Calculated properties

A two-dimensional structure of ordered InSe0.5S0.5 [P6_3mc] (3 layers thick) was studied in LDA (remark: doubtful), where its electron affinity equals 5.37 eV.
Within LDA, a (10-10)-oriented wurtzite magnesium telluride surface [P6_3mc] (film thickness 4.0 Å) is found to have a calculated band gap of 2.73 eV. In experiments on bulk MgTe (β, wurtzite, P63mc), the band gap is 3.49 eV (direct).
Within RPBE, a (11-20)-oriented InPb surface [R-3m] (film thickness 3.5 Å) is found to have a density of states within about 0.2 eV of the Fermi level of 0.652 states/eV per atom.
Within r2SCAN, a (100)-oriented LaIrSi3 surface [I4mm] (film thickness 8.6 Å) is found to have a density of states within about 0.2 eV of the Fermi level of 0.451 states/eV per atom.
Within PBE+D3(BJ), the point defect P_Se (site 2 of 5) in ordered WSe1.25Te0.75 [P3m1] (6.67% P doping) is found to have a lattice constant a of 3.362 Å, a lattice constant c of 26.08 Å, a mean distance from the doped site to its 3 nearest neighbours of 2.408 Å and a change in volume per atom of -0.613 %.
Within rVV10, a neutral W-on-Mo antisite (site 2 of 2) in WMo3Te8 [P-6m2] (36-atom cell) is found to have a mean outward shift of the defect site's first shell of neighbours of 0.002 Å and a largest shift of a host atom of 0.002 Å.
The point defect Ga_Sn in ordered Sn0.5Si1.5GeC [P3m1] (site fraction 1/4) was studied in PBE+D3, where its density of states within about 0.4 eV of the Fermi level equals 0.115 states/eV per atom.
ordered Sn0.5Ge0.5Se0.5Te0.5 [R3m] was studied in PBEsol, where its lattice constant a equals 4.181 Å, its lattice constant c equals 20.90 Å, its density equals 6.264 g/cm³, its mean distance to the nearest neighbour equals 2.852 Å and its shortest distance between two atoms equals 2.851 Å.